First-principles data

Calculations on the reaction MoH2(EtCp)* → MoH2* + (EtCp)* on Mo(110) with rev-vdW-DF2 (remark: this method puts whole depositions too far uphill) yield an energy of reaction with all species adsorbed separately of 0.08 eV.
With B2GP-PLYP-D3(BJ)//ωB97X-D3(BJ), we obtain for the gas-phase dissociative electron attachment e⁻ + TiCpCl2 → TiCl2 + Cp⁻ (remark: not checked against measurements) a thermochemical onset at 0 K of 2.31 eV.
With ωB97M-V//ωB97X-D3(BJ), we obtain for gaseous NiO2 (name: nickel dioxide) (remark: the triplet is spin-contaminated, so the true gap may differ much; a ground state's spin is unsure) a triplet energy relative to the quintet (without ZPE) of 0.03 eV.
Calculations on one Ir atom on suspended single-layer 1H-WS₂ with one O substituting for S on the upper side (where it lands from below) with r²SCAN+rVV10 (remark: this method missed its lab check) yield a z (mid-plane of the sheet = 0) of -2.67 angstrom.
With r²SCAN+rVV10, we obtain for Dy-doped monoclinic ZrO₂ (P21/c) with Dy on 12.5% of cation sites and charge-compensating vacancies on 3.12% of O sites (stress-free, one quasi-random Zr28Dy4O62 cell) an effective coordination number (ECN) of Dy of 6.6, an average bond length of Dy of 2.290 angstrom, an effective coordination number (ECN) of Zr of 6.5, an average bond length of Zr of 2.136 angstrom, an effective coordination number (ECN) of O of 3.4 and an average bond length of O of 2.149 angstrom.
With r²SCAN + a Boltzmann size-effect model, we obtain for Cr3Si-type Mo₃Sn ((111) top surface, current along [10-1], single crystal with fully diffuse surfaces) (remark: not checked against measurements; its bulk resistivity comes from a calculation that missed its lab check) a resistivity at 295 K for a film thickness of 5 nm of 26.5 μΩ-cm, a resistivity at 295 K for a film thickness of 10 nm of 22.0 μΩ-cm and a resistivity at 295 K for a film thickness of 20 nm of 19.7 μΩ-cm.
Calculations on the gas-phase dissociation Co(OH)2⁺ → Co(OH) + OH⁺ with ωB97M-V//ωB97X-D3(BJ) (remark: not checked against measurements; spin-contaminated) yield a D(0 K) of 7.73 eV.
With optB88-vdW//rev-vdW-DF2, we obtain for the reaction cyclo[CH(SiI3)CHCHCHCH]* → cyclo[CH(SiI2)CHCHCHCH]* + I* on Si-terminated TiSi(210) (axes b < c < a) (remark: not checked against measurements) an energy of reaction with all species adsorbed separately of -1.19 eV.
With HISS, we obtain for interstitial-type O defect near the boundary of non-crystalline Al₂O₃ on non-crystalline InGaZnO₄ (1.5 Å into the amorphous InGaZnO4 from interface 1, bonded to 1 O at charge +2, bonded to 1 Al + 1 Ga at charge -2) (remark: one site in one model; shallow levels aren't counted; includes a wider rearrangement of the stack; the defect moves or rebonds away from this site; its depth differs with its charge) a stable charge state q at E_F = E_V (amorphous InGaZnO₄) of 2 e and a stable charge state at the CBM of amorphous InGaZnO₄ of -2 e.
Calculations on a lattice C atom given an initial recoil energy in SiC (space group No. 216) (bonded to 4 Si, 184-atom cell at 0 K, kicked along [-0.08 -1 -0.75], 33° from pointing at a bonded neighbour, on a line that passes 0.5 Å from the C atom 3.0 Å ahead) with r²SCAN molecular dynamics yield a peak kinetic energy of the most energetic secondary recoil for a primary recoil of 29.7 eV of 4.7 eV, a peak kinetic energy of the most energetic secondary recoil for a primary recoil of 32.6 eV of 5.0 eV and a peak kinetic energy of the most energetic secondary recoil for a primary recoil of 35.7 eV of 5.7 eV.
Calculations on phosphorus at the Σ3 (111)[1-10] symmetric tilt grain boundary in fcc rhodium (one solute atom per 0.75 nm²) with PBEsol (remark: only its sign in r2SCAN was checked against measurements) yield a free-surface minus interface segregation energy per solute atom (Rice-Wang, negative = embrittling), with the most stable site on either fracture surface of -1.62 eV.
With rev-vdW-DF2, we obtain for subsurface interstitial F under the Al/Sc-terminated Al3Sc(111) surface (1.1 F atoms/nm², most stable site 2.15 to 4.3 Å deep) (remark: this method missed its lab check on pure metals) an absorption energy E_abs of F referenced to HF(g) − 1/2 H₂(g) (negative when exothermic) of 0.33 eV and a relative energy vs. surface F of 2.13 eV.
With rev-vdW-DF2, we obtain for SiI₃N(CH₃)₂ adspecies on the Si termination of C54 TiSi₂(111) a zero-point energy change on adsorption (ΔZPE) of 0.01 eV, a net adsorbate charge (Bader partitioning of the electron density) of -0.01 e, a work function change upon adsorption at one adsorbate per 1.36 nm² of -0.43 eV and a highest-frequency harmonic mode of the adsorbate of 3026 cm⁻¹.
Calculations on the surface reaction SiF₃I(a) → SiF₃(a) + I(a) on the Si termination of hexagonal MoSi₂(10-11) with rev-vdW-DF2 (remark: not checked against measurements; the surface itself rearranges) yield an energy of reaction with all species adsorbed separately of -1.21 eV.
Calculations on YGa₂ (space group No. 191) (r2SCAN structure) with PBEsol + Boltzmann transport with a constant mean free path (remark: not checked against measurements; the lattice has imaginary phonons at 295 K in one or more functionals) yield a [ρ(B) − ρ(0)]/ρ(0) (orbital, B ⊥ J, mean of three axes, Bλ = 100 T nm) of 0.54 %, a [ρ(B) − ρ(0)]/ρ(0) (orbital, B ⊥ J, mean of three axes, Bλ = 1000 T nm) of 23 %, an orbital Δρ/ρ (B ∥ I, three-axis average, Bℓ = 100 T nm) of 0.25 % and an orbital Δρ/ρ (B ∥ I, three-axis average, Bℓ = 1000 T nm) of 13 %.
With r²SCAN ΔSCF on r²SCAN+rVV10 geometries, we obtain for a surface O atom (bonded to H and Si, and to Y of the adsorbate; 0.1 Å above the adsorbate-free surface's top heavy atom) beside intact adsorbed YCp3 on (101) face of alpha-cristobalite SiO₂ carrying 4.9 hydroxyls per square nanometre as single silanols (coverage 0.61 per nm²) (remark: its lab check passed, but had no case like this) an O 1s core-electron binding energy (CEBE) from the adsorbate-free substrate's vacuum level on a scale anchored to one measured line of 538.73 eV, an O 1s binding energy shift relative to the substrate peak of 0.76 eV, an initial-state contribution to the O 1s core-level shift relative to the substrate peak of 0.75 eV and a relaxation contribution to the O 1s chemical shift with respect to the substrate peak of 0.01 eV.